Relaxed structures from a DFT study of VSi2 (P6222); C40 structure, in tension along [2-1-10]

They can include metastable forms, forms that only their symmetry keeps from distorting, and reference structures, such as a clean host or a free molecule. Many lattices were held, and may come from another functional.

The crystal (VSi2), relaxed in r2SCAN with its tensile strain held at 1% and its other strains free:
{"group": "C222", "cell": {"a": 4.576, "b": 7.84, "c": 6.314}, "sites": [["Si", "4h", 0, 0.1628, 0.5], ["Si", "8l", 0.2434, 0.0811, 0.1669], ["V", "2c", 0, 0.5, 0.5], ["V", "4k", 0.25, 0.25, 0.833]]}

The crystal (VSi2), relaxed in r2SCAN with its tensile strain held at 2.5% and its other strains free:
{"group": "C222", "cell": {"a": 4.644, "b": 7.83, "c": 6.299}, "sites": [["Si", "4h", 0, 0.1632, 0.5], ["Si", "8l", 0.2427, 0.0808, 0.1672], ["V", "2c", 0, 0.5, 0.5], ["V", "4k", 0.25, 0.25, 0.8326]]}

The crystal (VSi2), relaxed in r2SCAN with its tensile strain held at 5% and its other strains free:
{"group": "C222", "cell": {"a": 4.758, "b": 7.82, "c": 6.275}, "sites": [["Si", "4h", 0, 0.1643, 0.5], ["Si", "8l", 0.2412, 0.0803, 0.1677], ["V", "2c", 0, 0.5, 0.5], ["V", "4k", 0.25, 0.25, 0.832]]}

The crystal (VSi2), relaxed in r2SCAN with its tensile strain held at 7.5% and its other strains free:
{"group": "C222", "cell": {"a": 4.871, "b": 7.805, "c": 6.255}, "sites": [["Si", "4h", 0, 0.3345, 0.5], ["Si", "8l", 0.2398, 0.4202, 0.8319], ["V", "2d", 0, 0, 0.5], ["V", "4k", 0.25, 0.25, 0.1691]]}

The crystal (VSi2), relaxed in r2SCAN with its tensile strain held at 10% and its other strains free:
{"group": "C222", "cell": {"a": 4.984, "b": 7.802, "c": 6.23}, "sites": [["Si", "4h", 0, 0.167, 0.5], ["Si", "8l", 0.2383, 0.0795, 0.1686], ["V", "2c", 0, 0.5, 0.5], ["V", "4k", 0.25, 0.25, 0.8303]]}

The crystal (VSi2), relaxed in r2SCAN with its tensile strain held at 12.5% and its other strains free:
{"group": "C222", "cell": {"a": 5.098, "b": 7.793, "c": 6.206}, "sites": [["Si", "4g", 0, 0.1688, 0], ["Si", "8l", 0.2365, 0.0791, 0.6691], ["V", "2b", 0, 0.5, 0], ["V", "4k", 0.25, 0.25, 0.3293]]}

The crystal (VSi2), relaxed in r2SCAN with its tensile strain held at 15% and its other strains free:
{"group": "C222", "cell": {"a": 5.211, "b": 7.791, "c": 6.18}, "sites": [["Si", "4h", 0, 0.171, 0.5], ["Si", "8l", 0.2345, 0.0787, 0.1696], ["V", "2c", 0, 0.5, 0.5], ["V", "4k", 0.25, 0.25, 0.8284]]}

The crystal (VSi2), relaxed in r2SCAN with its tensile strain held at 22.5% and its other strains free:
{"group": "C222", "cell": {"a": 5.551, "b": 7.802, "c": 6.065}, "sites": [["Si", "4h", 0, 0.1816, 0.5], ["Si", "8l", 0.2267, 0.0772, 0.1722], ["V", "2c", 0, 0.5, 0.5], ["V", "4k", 0.25, 0.25, 0.825]]}

The crystal (VSi2), relaxed in r2SCAN with its tensile strain held at 17.5% and its other strains free:
{"group": "C222", "cell": {"a": 5.324, "b": 7.788, "c": 6.148}, "sites": [["Si", "4h", 0, 0.1742, 0.5], ["Si", "8l", 0.2321, 0.0783, 0.1703], ["V", "2c", 0, 0.5, 0.5], ["V", "4k", 0.25, 0.25, 0.8272]]}

The crystal (VSi2), relaxed in r2SCAN with its tensile strain held at 20% and its other strains free:
{"group": "C222", "cell": {"a": 5.437, "b": 7.795, "c": 6.106}, "sites": [["Si", "4h", 0, 0.1782, 0.5], ["Si", "8l", 0.23, 0.0777, 0.1712], ["V", "2c", 0, 0.5, 0.5], ["V", "4k", 0.25, 0.25, 0.8263]]}

The crystal (VSi2), relaxed in PBEsol with its tensile strain held at 1% and its other strains free:
{"group": "C222", "cell": {"a": 4.57, "b": 7.828, "c": 6.315}, "sites": [["Si", "4h", 0, 0.1634, 0.5], ["Si", "8l", 0.2445, 0.0814, 0.1669], ["V", "2c", 0, 0.5, 0.5], ["V", "4k", 0.25, 0.25, 0.833]]}

The crystal (VSi2), relaxed in PBEsol with its tensile strain held at 2.5% and its other strains free:
{"group": "C222", "cell": {"a": 4.638, "b": 7.815, "c": 6.3}, "sites": [["Si", "4h", 0, 0.1639, 0.5], ["Si", "8l", 0.2439, 0.0811, 0.1672], ["V", "2c", 0, 0.5, 0.5], ["V", "4k", 0.25, 0.25, 0.8326]]}

The crystal (VSi2), relaxed in PBEsol with its tensile strain held at 5% and its other strains free:
{"group": "C222", "cell": {"a": 4.751, "b": 7.804, "c": 6.276}, "sites": [["Si", "4g", 0, 0.165, 0], ["Si", "8l", 0.2428, 0.0806, 0.6678], ["V", "2b", 0, 0.5, 0], ["V", "4k", 0.25, 0.25, 0.3318]]}

The crystal (VSi2), relaxed in PBEsol with its tensile strain held at 7.5% and its other strains free:
{"group": "C222", "cell": {"a": 4.864, "b": 7.787, "c": 6.252}, "sites": [["Si", "4h", 0, 0.1663, 0.5], ["Si", "8l", 0.2417, 0.0802, 0.1683], ["V", "2c", 0, 0.5, 0.5], ["V", "4k", 0.25, 0.25, 0.8309]]}

The crystal (VSi2), relaxed in PBEsol with its tensile strain held at 10% and its other strains free:
{"group": "C222", "cell": {"a": 4.977, "b": 7.783, "c": 6.228}, "sites": [["Si", "4h", 0, 0.1678, 0.5], ["Si", "8l", 0.2406, 0.0798, 0.1687], ["V", "2c", 0, 0.5, 0.5], ["V", "4k", 0.25, 0.25, 0.8298]]}

The crystal (VSi2), relaxed in PBEsol with its tensile strain held at 12.5% and its other strains free:
{"group": "C222", "cell": {"a": 5.09, "b": 7.773, "c": 6.202}, "sites": [["Si", "4h", 0, 0.1697, 0.5], ["Si", "8l", 0.2395, 0.0795, 0.1692], ["V", "2c", 0, 0.5, 0.5], ["V", "4k", 0.25, 0.25, 0.8289]]}

The crystal (VSi2), relaxed in PBEsol with its tensile strain held at 15% and its other strains free:
{"group": "C222", "cell": {"a": 5.203, "b": 7.77, "c": 6.176}, "sites": [["Si", "4h", 0, 0.1718, 0.5], ["Si", "8l", 0.2383, 0.0792, 0.1697], ["V", "2c", 0, 0.5, 0.5], ["V", "4k", 0.25, 0.25, 0.8278]]}

The crystal (VSi2), relaxed in PBEsol with its tensile strain held at 17.5% and its other strains free:
{"group": "C222", "cell": {"a": 5.316, "b": 7.762, "c": 6.143}, "sites": [["Si", "4g", 0, 0.3257, 0], ["Si", "8l", 0.237, 0.4212, 0.3297], ["V", "2a", 0, 0, 0], ["V", "4k", 0.25, 0.25, 0.6732]]}

The crystal (VSi2), relaxed in PBEsol with its tensile strain held at 22.5% and its other strains free:
{"group": "C222", "cell": {"a": 5.543, "b": 7.778, "c": 6.053}, "sites": [["Si", "4h", 0, 0.3187, 0.5], ["Si", "8l", 0.2342, 0.422, 0.828], ["V", "2d", 0, 0, 0.5], ["V", "4k", 0.25, 0.25, 0.1757]]}

The crystal (VSi2), relaxed in PBEsol with its tensile strain held at 20% and its other strains free:
{"group": "C222", "cell": {"a": 5.43, "b": 7.77, "c": 6.099}, "sites": [["Si", "4h", 0, 0.1778, 0.5], ["Si", "8l", 0.236, 0.0784, 0.1711], ["V", "2c", 0, 0.5, 0.5], ["V", "4k", 0.25, 0.25, 0.8256]]}

The crystal (VSi2), relaxed in PBEsol with its tensile strain held at 25% and its other strains free:
{"group": "C222", "cell": {"a": 5.656, "b": 7.796, "c": 5.999}, "sites": [["Si", "4g", 0, 0.1847, 0], ["Si", "8l", 0.2326, 0.0775, 0.6732], ["V", "2b", 0, 0.5, 0], ["V", "4k", 0.25, 0.25, 0.3234]]}

The crystal (VSi2), relaxed in RPBE with its tensile strain held at 1% and its other strains free:
{"group": "C222", "cell": {"a": 4.635, "b": 7.939, "c": 6.387}, "sites": [["Si", "4g", 0, 0.1628, 0], ["Si", "8l", 0.2435, 0.0811, 0.6669], ["V", "2b", 0, 0.5, 0], ["V", "4k", 0.25, 0.25, 0.333]]}

The crystal (VSi2), relaxed in RPBE with its tensile strain held at 2.5% and its other strains free:
{"group": "C222", "cell": {"a": 4.703, "b": 7.927, "c": 6.372}, "sites": [["Si", "4g", 0, 0.1633, 0], ["Si", "8l", 0.2429, 0.0808, 0.6672], ["V", "2b", 0, 0.5, 0], ["V", "4k", 0.25, 0.25, 0.3326]]}

The crystal (VSi2), relaxed in RPBE with its tensile strain held at 5% and its other strains free:
{"group": "C222", "cell": {"a": 4.818, "b": 7.916, "c": 6.348}, "sites": [["Si", "4g", 0, 0.1643, 0], ["Si", "8l", 0.2416, 0.0804, 0.6676], ["V", "2b", 0, 0.5, 0], ["V", "4k", 0.25, 0.25, 0.3317]]}

The crystal (VSi2), relaxed in RPBE with its tensile strain held at 7.5% and its other strains free:
{"group": "C222", "cell": {"a": 4.933, "b": 7.903, "c": 6.325}, "sites": [["Si", "4h", 0, 0.1657, 0.5], ["Si", "8l", 0.2404, 0.08, 0.1681], ["V", "2c", 0, 0.5, 0.5], ["V", "4k", 0.25, 0.25, 0.831]]}

The crystal (VSi2), relaxed in RPBE with its tensile strain held at 10% and its other strains free:
{"group": "C222", "cell": {"a": 5.048, "b": 7.892, "c": 6.302}, "sites": [["Si", "4h", 0, 0.1672, 0.5], ["Si", "8l", 0.2391, 0.0796, 0.1685], ["V", "2c", 0, 0.5, 0.5], ["V", "4k", 0.25, 0.25, 0.8299]]}

The crystal (VSi2), relaxed in RPBE with its tensile strain held at 12.5% and its other strains free:
{"group": "C222", "cell": {"a": 5.162, "b": 7.882, "c": 6.278}, "sites": [["Si", "4g", 0, 0.1691, 0], ["Si", "8l", 0.2377, 0.0793, 0.669], ["V", "2b", 0, 0.5, 0], ["V", "4k", 0.25, 0.25, 0.329]]}

The crystal (VSi2), relaxed in RPBE with its tensile strain held at 15% and its other strains free:
{"group": "C222", "cell": {"a": 5.277, "b": 7.879, "c": 6.25}, "sites": [["Si", "4g", 0, 0.1712, 0], ["Si", "8l", 0.236, 0.079, 0.6695], ["V", "2b", 0, 0.5, 0], ["V", "4k", 0.25, 0.25, 0.3279]]}

The crystal (VSi2), relaxed in RPBE with its tensile strain held at 22.5% and its other strains free:
{"group": "C222", "cell": {"a": 5.621, "b": 7.892, "c": 6.127}, "sites": [["Si", "4h", 0, 0.1814, 0.5], ["Si", "8l", 0.2297, 0.0776, 0.1721], ["V", "2c", 0, 0.5, 0.5], ["V", "4k", 0.25, 0.25, 0.8247]]}

The crystal (VSi2), relaxed in RPBE with its tensile strain held at 17.5% and its other strains free:
{"group": "C222", "cell": {"a": 5.392, "b": 7.879, "c": 6.213}, "sites": [["Si", "4h", 0, 0.1744, 0.5], ["Si", "8l", 0.2342, 0.0786, 0.1702], ["V", "2c", 0, 0.5, 0.5], ["V", "4k", 0.25, 0.25, 0.8269]]}

The crystal (VSi2), relaxed in RPBE with its tensile strain held at 20% and its other strains free:
{"group": "C222", "cell": {"a": 5.506, "b": 7.886, "c": 6.171}, "sites": [["Si", "4h", 0, 0.1781, 0.5], ["Si", "8l", 0.2324, 0.0781, 0.1711], ["V", "2c", 0, 0.5, 0.5], ["V", "4k", 0.25, 0.25, 0.8259]]}
